Computed values

[r²SCAN] ThCu4Zn (P6_3mc, hexagonal): total magnetic moment per atom = 0.00 μ_B/atom
[B3LYP] Li3GeBO5 (Pna21): total magnetic moment per atom = 0.00 μ_B/atom
[r²SCAN+rVV10] Cu4Sn3Sb (P6_3/mmc, hexagonal): total magnetic moment per atom = 0.00 μ_B/atom
[B3LYP] Pt7RhO15F (R3, rhombohedral): total magnetic moment per atom = 0.00 μ_B/atom
[HSE] MgNiIr5CdB2 (Cmmm, orthorhombic) (remark: the magnetic order is undecided): total magnetic moment per atom = 0.00 μ_B/atom
[r²SCAN+rVV10] ZrS3 (P2_1/m, monoclinic): total magnetic moment per atom = 0.00 μ_B/atom
[r²SCAN] Pd2ZnAl2 (P4/mbm): total magnetic moment per atom = 0.00 μ_B/atom
[r²SCAN] EuO (Fm-3m): total magnetic moment per atom = 3.48 μ_B/atom [measured: saturation moment per atom 3.4 μB (NaCl type, 0 K)]
[r²SCAN] Na2Sc2SnS6 (C2/m, monoclinic): total magnetic moment per atom = 0.00 μ_B/atom
[r²SCAN] ThPt5Al (P4/mmm, tetragonal): total magnetic moment per atom = 0.00 μ_B/atom
[r²SCAN] Sr3Al2P4 (C2/c): total magnetic moment per atom = 0.00 μ_B/atom
[r²SCAN+rVV10] SrZn4Se5 (P2_13, cubic): total magnetic moment per atom = 0.00 μ_B/atom
[r²SCAN+U+rVV10] NiSeO3 (Pnma, orthorhombic): total magnetic moment per atom = 0.00 μ_B/atom
[r²SCAN] LaZn3As3 (R-3, rhombohedral): total magnetic moment per atom = 0.00 μ_B/atom
[HSE06+D3] CoSiN2 (I-42d): total magnetic moment per atom = 0.00 μ_B/atom
[r²SCAN+rVV10] Cs2AgI3 (Pnma): total magnetic moment per atom = 0.00 μ_B/atom